DFT results

PBEsol run on Y4CGe2 (I4/mmm, No. 139) finished: average volume per atom = 23 Å3/atom